{"formula": "orthorhombic ZrGe (zirconium monogermanide)", "sg": "Cmcm, #63", "xc": "OFR2", "average DOS within approximately ±0.2 eV of the Fermi level [states/eV per atom]": 0.355, "mean magnitude of the group velocity on the Fermi surface [10⁵ m/s]": 3.885, "energy per atom referenced to the Fm-3m structure [meV/atom]": -10.40}
{"formula": "orthorhombic NbTaWMo", "sg": "Cmm2, #35", "xc": "r2SCAN", "average DOS within approximately ±0.2 eV of the Fermi level [states/eV per atom]": 0.687, "mean magnitude of the group velocity on the Fermi surface [10⁵ m/s]": 5.849, "direction-averaged Drude plasma frequency [eV]": 7.276, "bulk resistivity × MFP, directional mean [10⁻¹⁶ Ω m²]": 7.311}
{"formula": "rhombohedral Hf2InC (hafnium indium carbide)", "sg": "R-3m, #166", "xc": "r2SCAN+rVV10", "average DOS within approximately ±0.2 eV of the Fermi level [states/eV per atom]": 0.213, "mean magnitude of the group velocity on the Fermi surface [10⁵ m/s]": 6.936}
{"formula": "trigonal AgLiCdO2", "sg": "P3m1, #156", "xc": "PBEsol", "average DOS within approximately ±0.2 eV of the Fermi level [states/eV per atom]": 0.472}
{"formula": "Sc3As2Se", "sg": "Immm", "xc": "PBEsol", "average DOS within approximately ±0.2 eV of the Fermi level [states/eV per atom]": 0.306, "isotropic shear modulus μ (Hill approximation) [GPa]": 60.76, "Young's modulus (Voigt–Reuss–Hill average) [GPa]": 149.4, "Poisson's ratio (Hill)": 0.230, "longitudinal sound speed in the polycrystalline material [km/s]": 5.829, "transverse elastic wave velocity in the polycrystal [km/s]": 3.453}
{"formula": "YNiRh", "sg": "P-6m2", "case": "on the lattice of YNiCu", "xc": "PBEsol", "remark": "doubtful: the average over energy may be far from the value at the Fermi level itself, and can even change the other way", "average DOS within approximately ±0.2 eV of the Fermi level [states/eV per atom]": 0.320}
{"formula": "SrPtP2", "sg": "P2/m", "xc": "PBEsol", "average DOS within approximately ±0.2 eV of the Fermi level [states/eV per atom]": 0.104, "isotropic shear modulus μ (Hill approximation) [GPa]": 40.44, "Young's modulus (Voigt–Reuss–Hill average) [GPa]": 103.6, "Poisson's ratio (Hill)": 0.281, "longitudinal sound speed in the polycrystalline material [km/s]": 4.427, "transverse elastic wave velocity in the polycrystal [km/s]": 2.443}
{"formula": "Ni3In", "sg": "Pm-3m", "case": "+2% uniaxial strain along [110], other dimensions held", "xc": "r2SCAN", "average DOS within approximately ±0.2 eV of the Fermi level [states/eV per atom]": 0.698, "mean magnitude of the group velocity on the Fermi surface [10⁵ m/s]": 2.915, "degree of spin polarisation around EF [%]": -63.56, "highest spin magnetic moment among all atomic sites [μB]": 0.367, "strain energy [meV/atom]": 4.441, "uniaxial normal stress (compression negative) [GPa]": 5.414}
{"formula": "diyttrium carbide electride", "sg": "R-3m, #166", "case": "biaxial ε∥ = -0.8%, (0001) plane", "xc": "r2SCAN+D3(BJ)-ATM", "average DOS within approximately ±0.2 eV of the Fermi level [states/eV per atom]": 0.763, "mean magnitude of the group velocity on the Fermi surface [10⁵ m/s]": 2.387, "strain energy [meV/atom]": 1.823, "average in-plane normal stress (+ tensile, − compressive) [GPa]": -1.596}
{"formula": "tetragonal MgTiZn", "sg": "P4/nmm, #129", "xc": "PBEsol", "average DOS within approximately ±0.2 eV of the Fermi level [states/eV per atom]": 0.686, "isotropic shear modulus μ (Hill approximation) [GPa]": 42.86, "Young's modulus (Voigt–Reuss–Hill average) [GPa]": 106.7, "C11 [GPa]": 99.17, "C12 [GPa]": 56.33, "C13 [GPa]": 52.39}
{"formula": "tetragonal CaNiGa6", "sg": "P4/mmm, #123", "case": "lattice parameters set to CaAuGa6 values", "xc": "PBEsol", "average DOS within approximately ±0.2 eV of the Fermi level [states/eV per atom]": 0.387}
{"formula": "tetragonal BaTa2P2", "sg": "I4/mmm, #139", "xc": "SOGGA11", "average DOS within approximately ±0.2 eV of the Fermi level [states/eV per atom]": 0.428}